Computed values

Crystal; Symmetry; System; Method; Result; lab value
MgZnO2; P3m1; -2% biaxial strain in the (0001) plane; DFT (r2SCAN); "lattice parameter along the a axis 3.194 Å; unit-cell parameter c 10.50 Å; crystallographic density Dx 4.357 g/cc; average nearest-neighbor distance ⟨dNN⟩ 1.956 Å; shortest O–neighbor distance in the first coordination shell 1.943 Å; first-shell O bond distance (max.) 1.977 Å"; -
Ga3BP4; P-4m2; +2.25% biaxial strain in the (001) plane; hybrid DFT (HSE06); "lattice parameter along the a axis 3.751 Å; unit-cell parameter c 10.51 Å; crystallographic density Dx 3.862 g/cc; average nearest-neighbor distance ⟨dNN⟩ 2.267 Å; shortest Ga–neighbor distance in the first coordination shell 2.338 Å; first-shell Ga bond distance (max.) 2.348 Å"; -
triclinic V₅Pt; P-1, No. 2; -; DFT (r2SCAN); "lattice parameter along the a axis 3.054 Å; cell length b 4.940 Å; unit-cell parameter c 5.927 Å; crystallographic density Dx 9.262 g/cc; average nearest-neighbor distance ⟨dNN⟩ 2.561 Å; average distance from Pt to its 14 nearest neighbors 2.786 Å"; -
trigonal Pb₂CdI₆; P-31m, No. 162; -; HSE06+D3; "lattice parameter along the a axis 7.827 Å; unit-cell parameter c 7.155 Å; crystallographic density Dx 5.635 g/cc; average nearest-neighbor distance ⟨dNN⟩ 3.072 Å; shortest Pb–neighbor distance in the first coordination shell 3.232 Å; first-shell Pb bond distance (max.) 3.232 Å"; -
tetragonal Al₄AsS₃; I4/mmm, No. 139; +1.2% [001] uniaxial strain; DFT (r2SCAN); "lattice parameter along the a axis 5.161 Å; unit-cell parameter c 10.46 Å; crystallographic density Dx 3.326 g/cc; average nearest-neighbor distance ⟨dNN⟩ 2.580 Å; shortest S–neighbor distance in the first coordination shell 2.580 Å; first-shell S bond distance (max.) 2.625 Å"; -
monoclinic NaC₂O₂; C2/m, No. 12; -; DFT (PBEsol); "lattice parameter along the a axis 12.37 Å; cell length b 6.237 Å; unit-cell parameter c 3.436 Å; crystallographic density Dx 2.039 g/cc; average nearest-neighbor distance ⟨dNN⟩ 1.484 Å; conventional-cell β 103.9 °"; -
monoclinic Rh₂Cu₃; C2/m, No. 12; -; DFT (PBEsol); "lattice parameter along the a axis 4.540 Å; cell length b 2.620 Å; unit-cell parameter c 10.54 Å; crystallographic density Dx 10.62 g/cc; average nearest-neighbor distance ⟨dNN⟩ 2.547 Å; average distance from Rh to its 12 nearest neighbors 2.627 Å"; -
Sr2HfS4; Pbam; -1% uniaxial strain along [010]; DFT (r2SCAN); "lattice parameter along the a axis 7.365 Å; cell length b 11.82 Å; unit-cell parameter c 4.002 Å; crystallographic density Dx 4.593 g/cc; average nearest-neighbor distance ⟨dNN⟩ 2.658 Å; shortest S–neighbor distance in the first coordination shell 2.500 Å"; -
monoclinic ordered In₀.₇₅Ga₀.₂₅As₀.₇₅Sb₀.₂₅; Pm, No. 6; -; DFT (r2SCAN); "lattice parameter along the a axis 7.496 Å; cell length b 4.316 Å; unit-cell parameter c 7.515 Å; crystallographic density Dx 5.510 g/cc; average nearest-neighbor distance ⟨dNN⟩ 2.587 Å; conventional-cell β 109.4 °"; -
rhombohedral WS₂; -; -1.6% [1-100] uniaxial strain; HSE06+D3; "lattice parameter along the a axis 3.110 Å; unit-cell parameter c 18.98 Å; crystallographic density Dx 7.695 g/cc; average nearest-neighbor distance ⟨dNN⟩ 2.378 Å; shortest S–neighbor distance in the first coordination shell 2.378 Å; first-shell S bond distance (max.) 2.392 Å"; unstrained WS2 (3R, R3m): a = 3.162, c = 18.5 Å, density = 7.73 g/cm³
orthorhombic Cd₂InPN₄; Pmn2₁, No. 31; -; DFT (r2SCAN); "lattice parameter along the a axis 6.474 Å; cell length b 6.010 Å; unit-cell parameter c 5.510 Å; crystallographic density Dx 6.609 g/cc; average nearest-neighbor distance ⟨dNN⟩ 1.860 Å"; -
In2NP; Pmm2; -; DFT (r2SCAN); "lattice parameter along the a axis 3.839 Å; cell length b 11.81 Å; unit-cell parameter c 5.314 Å; crystallographic density Dx 5.678 g/cc; average nearest-neighbor distance ⟨dNN⟩ 2.289 Å"; -
SrIrCd2; Cm; -; DFT (r2SCAN); "lattice parameter along the a axis 8.123 Å; cell length b 4.697 Å; unit-cell parameter c 6.016 Å; crystallographic density Dx 8.174 g/cc; average nearest-neighbor distance ⟨dNN⟩ 2.839 Å; average distance from Cd to its 6 nearest neighbors 2.851 Å"; -
rhombohedral ordered Sn₀.₂₅Ge₀.₇₅; R3m, No. 160; +0.5% isotropic strain within the (0001) plane; DFT (r2SCAN); "lattice parameter along the a axis 4.200 Å; unit-cell parameter c 20.46 Å; crystallographic density Dx 5.364 g/cc; average nearest-neighbor distance ⟨dNN⟩ 2.515 Å; shortest Sn–neighbor distance in the first coordination shell 2.604 Å; first-shell Sn bond distance (max.) 2.655 Å"; -
Pb4Se2STe; Cmmm; -; DFT (r2SCAN); "lattice parameter along the a axis 8.785 Å; cell length b 12.43 Å; unit-cell parameter c 4.396 Å; crystallographic density Dx 7.931 g/cc; average nearest-neighbor distance ⟨dNN⟩ 3.056 Å"; -
rhombohedral ordered Cd₀.₅Hg₀.₅S₀.₅Te₀.₅; R3m, No. 160; -; DFT (r2SCAN); "lattice parameter along the a axis 4.410 Å; unit-cell parameter c 43.17 Å; crystallographic density Dx 6.476 g/cc; average nearest-neighbor distance ⟨dNN⟩ 2.646 Å; shortest Hg–neighbor distance in the first coordination shell 2.646 Å; first-shell Hg bond distance (max.) 2.840 Å"; -
Ag2ScF5; Immm; at 6 GPa; hybrid DFT (HSE06); "lattice parameter along the a axis 3.989 Å; cell length b 5.551 Å; unit-cell parameter c 9.935 Å; crystallographic density Dx 5.369 g/cc; average nearest-neighbor distance ⟨dNN⟩ 2.094 Å"; -
tetragonal B₂AsSb; P-4m2, No. 115; -; DFT (r2SCAN); "lattice parameter along the a axis 3.549 Å; unit-cell parameter c 5.044 Å; crystallographic density Dx 5.706 g/cc; average nearest-neighbor distance ⟨dNN⟩ 2.149 Å; shortest B–neighbor distance in the first coordination shell 2.119 Å; first-shell B bond distance (max.) 2.238 Å"; -
Sn2GePb5; Cmm2; +1% biaxial strain in the (001) plane; DFT (r2SCAN); "lattice parameter along the a axis 9.509 Å; cell length b 9.600 Å; unit-cell parameter c 6.652 Å; crystallographic density Dx 7.361 g/cc; average nearest-neighbor distance ⟨dNN⟩ 2.826 Å; shortest Ge–neighbor distance in the first coordination shell 2.732 Å"; -
monoclinic SnPtS₂TeSe; C2/m, No. 12; +1.2% [010] uniaxial strain; r2SCAN+D3(BJ); "lattice parameter along the a axis 11.76 Å; cell length b 7.644 Å; unit-cell parameter c 8.456 Å; crystallographic density Dx 6.699 g/cc; average nearest-neighbor distance ⟨dNN⟩ 2.503 Å; shortest S–neighbor distance in the first coordination shell 2.398 Å"; -
In2Al3GaAs4P2; Cm; at 1 GPa; hybrid DFT (HSE06); "lattice parameter along the a axis 21.11 Å; cell length b 4.044 Å; unit-cell parameter c 7.002 Å; crystallographic density Dx 4.369 g/cc; average nearest-neighbor distance ⟨dNN⟩ 2.456 Å; shortest P–neighbor distance in the first coordination shell 2.434 Å"; -
triclinic ZnInAlSeTe₃; P1, No. 1; -; hybrid DFT (HSE06); "lattice parameter along the a axis 5.972 Å; cell length b 5.968 Å; unit-cell parameter c 7.358 Å; crystallographic density Dx 5.127 g/cc; average nearest-neighbor distance ⟨dNN⟩ 2.555 Å"; -
KB3S5; P1; -2.4% uniaxial strain along [010]; hybrid DFT (HSE06); "lattice parameter along the a axis 5.471 Å; cell length b 5.913 Å; crystallographic density Dx 2.031 g/cc; average nearest-neighbor distance ⟨dNN⟩ 1.973 Å; shortest B–neighbor distance in the first coordination shell 1.762 Å; first-shell B bond distance (max.) 1.952 Å"; -
trigonal SrNiSeO₆; P312, No. 149; -; DFT (r2SCAN); "lattice parameter along the a axis 4.838 Å; unit-cell parameter c 5.443 Å; crystallographic density Dx 4.835 g/cc; average nearest-neighbor distance ⟨dNN⟩ 1.882 Å; shortest Ni–neighbor distance in the first coordination shell 1.860 Å; first-shell Ni bond distance (max.) 1.860 Å"; -